DFT results

[r2SCAN meta-GGA] ZnBa4N in No. 88: Ba–N nearest-neighbor distance = 2.53 Å, Ba–Zn nearest-neighbor distance = 3.55 Å